Calculated properties

When the band of the bend of OH bonded to Si (mixed with the Si-O stretch of OH bonded to Si; motion of the slab's own bonds; one mode per cell) at the reacting site before the step O-H* + Ir(MeCp)(chd) → O-Ir(chd)* + MeCpH (chd = 1,3-cyclohexadiene) on hydroxylated α-cristobalite SiO2(101) (single silanols, 4.9 OH/nm²) (cell area 1.6 nm²) is calculated with r2SCAN+rVV10 (remark: such values missed their lab check in r2SCAN+rVV10), the harmonic frequency is 982 cm⁻¹.